Computed values

| compound | space group | system | theory | remark | formation energy [eV] |
|---|---|---|---|---|---|
| HfSn4S6Se4 | P3m1 | neutral Se vacancy (V_Se) (site 3 of 4), 45-site supercell, all Δμ = 0 relative to the elemental phases | PET-OMAD-S+D3(BJ) (machine-learned potential) | - | 1.52 |
| HfV2P | Cmcm | neutral B interstitial, 24-atom cell, from the pure elements | DFT (PBEsol) | - | -0.23 |
| IrCuAl6 | P4/mmm | neutral Al-on-Ir antisite, 32-atom cell, from the pure elements | HSE06 hybrid DFT | doubtful: it includes the strain energy of another functional's geometry | 1.95 |
| ordered Ba0.5Sr0.5CuSF | P4mm | neutral Cu vacancy (V_Cu), 32-site supercell, all Δμ = 0 relative to the elemental phases | PBEsol+D3(BJ) | doubtful: it includes the strain energy of another functional's geometry | 0.39 |
| Al3B2P3As2 | R3m | neutral Al antisite on the B site (Al_B) (next to 1 P), 70-site supercell, all Δμ = 0 relative to the elemental phases | HSE06 hybrid DFT | doubtful: it includes the strain energy of another functional's geometry | -1.24 |
| cubic perovskite rubidium manganese trichloride | - | neutral Cl vacancy (V_Cl), 40-site supercell, all Δμ = 0 relative to the elemental phases | PET-OMat-S (machine-learned potential) | - | 3.15 |
| Ta6PtSn | Pm-3 | neutral Pt antisite on the Sn site (Pt_Sn), 32-site supercell, all Δμ = 0 relative to the elemental phases | HSE06 hybrid DFT | doubtful: it includes the strain energy of another functional's geometry | -2.07 |
| TiSn3S6Se2 | R-3m | neutral S vacancy (V_S), 24-site supercell, all Δμ = 0 relative to the elemental phases | DFT (PBEsol) | - | 0.95 |
| Ir2AuTe4 | Fd-3m | neutral Te vacancy, 56-atom cell, from the pure elements | PET-OMAD-S (machine-learned potential) | - | 2.79 |
| Ti3InN2 | P63/mmc | neutral Ti vacancy (V_Ti) (6-fold site), 48-site supercell, all Δμ = 0 relative to the elemental phases | HSE06 hybrid DFT | doubtful: it includes the strain energy of another functional's geometry | 3.10 |
| ScBiSe | P4/nmm | neutral O interstitial, 24-atom cell, from the pure elements | HSE06 hybrid DFT | doubtful: it includes the strain energy of another functional's geometry | -3.96 |
| TaNbN2 | P-62m | neutral Ta vacancy (site 1 of 2), 36-atom cell, from the pure elements | DFT (PBEsol) | - | 3.67 |
| La12AlSn3 | P4/mmm | neutral Sn self-interstitial (Sn_i), 32-site supercell, all Δμ = 0 relative to the elemental phases | DFT-LDA | doubtful: it includes the strain energy of another functional's geometry | 0.82 |
| Hf2Ti2VN5 | R-3m | neutral V vacancy, 40-atom cell, from the pure elements | PET-OMAD-S (machine-learned potential) | - | 1.85 |
| IrGeP | Pmn21 | neutral Ge vacancy (V_Ge), 24-site supercell, all Δμ = 0 relative to the elemental phases | MACE-MPA-0 (machine-learned potential) | - | 2.25 |
| TiSn2PtSe8 | P1 | neutral Ti antisite on the Sn site (Ti_Sn) (site 1 of 2), 24-site supercell, all Δμ = 0 relative to the elemental phases | r2SCAN+rVV10 | - | -1.82 |
| Ca2GaBi4 | I4/mmm | neutral Bi vacancy, 28-atom cell, from the pure elements | DFT (PBEsol) | doubtful | 0.81 |
| zinc silicon nitride (ZnSiN2) | R3m | neutral Si antisite on the Zn site (Si_Zn), 28-site supercell, all Δμ = 0 relative to the elemental phases | MACE-MPA-0+D3(BJ) (machine-learned potential) | - | -1.20 |
| Y3AlO6 | R-3 | neutral interstitial Li (Li_i), 40-site supercell, all Δμ = 0 relative to the elemental phases | AM05 | doubtful: it includes the strain energy of another functional's geometry | 1.89 |
| barium aluminum tantalate (Ba2AlTaO6) | Fm-3m | neutral interstitial H (H_i), 40-site supercell, all Δμ = 0 relative to the elemental phases | DFT-LDA | doubtful: it includes the strain energy of another functional's geometry | 2.25 |
| RuAl12 | Im-3 | neutral Al vacancy (V_Al), Al-rich case, periodic cell with 26 atoms | DFT (PBEsol) | - | 0.99 |
| TaWS3Te | P1 | neutral W antisite on the S site (W_S) (site 5 of 6), 24-site supercell, all Δμ = 0 relative to the elemental phases | HSE06 hybrid DFT | doubtful: it includes the strain energy of another functional's geometry | 4.32 |
| Hf6NiTe2 | P31m | neutral Te self-interstitial (Te_i), 27-site supercell, all Δμ = 0 relative to the elemental phases | r2SCAN meta-GGA | - | 3.20 |
| ordered Mg0.25Cd0.25Zn0.5Te | R3m | neutral Mg vacancy (V_Mg), 32-site supercell, all Δμ = 0 relative to the elemental phases | MACE-MPA-0 (machine-learned potential) | - | 2.52 |
| CsH4AlO2F4 | C2/c | neutral F vacancy (site 1 of 2), 24-atom cell, from the pure elements | HSE06 hybrid DFT | doubtful: a label or description may not fit the structure that was computed | 6.72 |
| Y3CuAl3 | P-1 | neutral Al vacancy (V_Al) (next to 2 Al), 28-site supercell, all Δμ = 0 relative to the elemental phases | r2SCAN meta-GGA | - | 2.05 |
| Mg2BiO4 | I41/amd | neutral Mg vacancy, 28-atom cell, from the pure elements | HSE06 hybrid DFT | doubtful: it includes the strain energy of another functional's geometry | 6.43 |
| Mg3Ag4Al | R-3m | neutral Al antisite on the Ag site (Al_Ag) (next to 6 Ag, 1 Al and 7 Mg), 32-site supercell, all Δμ = 0 relative to the elemental phases | PET-OMAD-S (machine-learned potential) | - | 0.69 |
| TaW2S6 | Cm | neutral S vacancy (V_S) (site 4 of 6), 27-site supercell, all Δμ = 0 relative to the elemental phases | r2SCAN+D3(BJ)-ATM | - | 3.50 |
| ordered Mg0.25Zn0.75S0.5Te0.5 | Pm | neutral Te vacancy (V_Te) (next to 1 Mg and 3 Zn), 32-site supercell, all Δμ = 0 relative to the elemental phases | DFT (PBEsol) | - | 2.30 |
| Pd5Ag | P4/mmm | neutral Pd vacancy (V_Pd) (site 2 of 3), Pd-rich case, periodic cell with 54 atoms | MACE-MPA-0 (machine-learned potential) | - | 1.18 |
| ordered In0.5Ga0.5P0.25Sb0.75 | P3m1 | neutral P antisite on the In site (P_In) (next to 4 Sb), 32-site supercell, all Δμ = 0 relative to the elemental phases | DFT (PBEsol) | - | 1.26 |